First-principles data

| Compound | Symmetry | Theory | Bulk modulus [GPa] |
|---|---|---|---|
| W₃Fe₇Si₂ | P3m1, no. 156 | r²SCAN | 220 |
| Fe₃Al₂Ge | P6₃/mmc, no. 194 | r²SCAN | 143 |
| Sr₄Ca₂PbSnO₂ | Cmmm, no. 65 | r2SCAN+rVV10 | 53 |
| Sc₂CrS₄ | I4₁/amd, no. 141 | r²SCAN | 64 |